1. Ti substituting for Si at the coincidence interface of C54 TiSi2(001) with Si-terminated 3C-SiC(111), substituting on the most compressed Si site, one antisite atom per 0.59 nm², matched at 3:7 surface cells, rotated by 10.7°, SiC strained by 1.6% and 1%, with a the shortest axis and c the longest: DFT (r2SCAN) (remark: not checked against measurements; an idealized interface, with no sites tried inside the SiC) solute binding energy relative to a substitutional site in bulk TiSi₂, negative if bound -1.70 eV